Computed values

Compound; Symmetry; Method; Remark; Orientationally averaged effective hole mass (harmonic average) [m_0]
PoSe2; C2/m; SG4; doubtful; 0.223